First-principles data

Eu$_2$Cu(SO$_4$)$_2$(TeO$_3$)$_2$ [P$\bar{1}$] by r2SCAN meta-GGA -> elastic constant (C44) 30.4 GPa, elastic constant (C55) 44.2 GPa, elastic constant (C66) 28.3 GPa, elastic constant (C14) 10.5 GPa, elastic constant (C15) 0.4 GPa, elastic constant (C16) 9.2 GPa
BaMg$_8$Ag$_4$ [I4/mmm] by r2SCAN meta-GGA (remark: metallic, and in good metals electrons carry most of the heat) -> bulk over shear modulus 3.11, longitudinal sound speed 3.94 km/s, transverse sound speed 1.87 km/s, mean sound speed 2.10 km/s, Debye temperature 223 K, minimum lattice thermal conductivity 0.54 W/(m K)
BaNiCuP$_2$ [I$\bar{4}$m2] by r2SCAN meta-GGA -> electrons per atom (filled shells, Ba 5p) 6.0, band centre from the Fermi level (filled shells, Ba 5p) -13.58 eV, electrons per atom (filled shells, Ni 3d) 8.9, band centre from the Fermi level (filled shells, Ni 3d) -2.27 eV, electrons per atom (filled shells, Cu 3d) 9.7, band centre from the Fermi level (filled shells, Cu 3d) -3.73 eV
LiGa2SbO6 [C2/c] by r2SCAN+SOC -> valence spin splitting 0.00 meV, valence spin splitting coefficient α 0.00 eV Å, conduction spin splitting 0.00 meV, conduction spin splitting coefficient α 0.00 eV Å
NaCu$_2$O$_2$ [Pnma] by r2SCAN meta-GGA -> net moment 0.00 μB/atom
Gd$_2$BiAuO$_6$ [P$\bar{1}$] by r2SCAN meta-GGA -> net moment 0.00 μB/atom
C11H9N5S [P-1] by r2SCAN+SOC -> valence spin splitting 0.00 meV, valence spin splitting coefficient α 0.00 eV Å, conduction spin splitting 0.00 meV, conduction spin splitting coefficient α 0.00 eV Å
FrCrN$_2$ [Fd$\bar{3}$m] by r2SCAN meta-GGA -> energy of formation -0.49 eV/atom
LaSiBi [Cmcm] by r2SCAN+rVV10 -> electrons per atom (filled shells, Bi 6p) 3.3, band centre from the Fermi level (filled shells, Bi 6p) -2.14 eV
Ca$_2$ScPt$_7$P$_3$ [I$\bar{4}$m2] by r2SCAN meta-GGA -> nearest neighbours (Pt–P) 2.29 Å, nearest neighbours (Pt–Pt) 2.83 Å, nearest neighbours (Sc–Pt) 2.83 Å, nearest neighbours (Ca–P) 3.02 Å
EuIn$_2$Se$_2$S$_2$ [Cccm] by r2SCAN+rVV10 -> mean electron mass 0.38 m_e
YZrGa [P4/nmm] by r2SCAN meta-GGA -> absorption of a small sphere in water (400 to 700 nm) 19 μm²/μm³, absorption of a small sphere in water (700 to 1350 nm) 5.8 μm²/μm³
ordered HgSn$_{0.5}$Si$_{0.5}$As$_2$ [I$\bar{4}$] by r2SCAN+rVV10 -> quadrupole coupling size (As) 73.1 MHz, highest NQR line (As) 40.4 MHz
RbNa$_2$NpI$_6$ [R3] by r2SCAN+rVV10 -> net moment 0.40 μB/atom
ZrRhGe [P-62m] by r2SCAN meta-GGA -> plasma frequency 2.73 eV, rms Fermi velocity 5.64 ×10⁵ m/s, resistivity times mean free path 37.6 ×10⁻¹⁶ Ω m², lowest plasma frequency 0.91 eV, highest plasma frequency 4.55 eV, resistivity times mean free path along best axis 13.7 ×10⁻¹⁶ Ω m²
Zr$_5$O$_2$N [C2/c] by r2SCAN meta-GGA -> elastic constant (C46) 6.1 GPa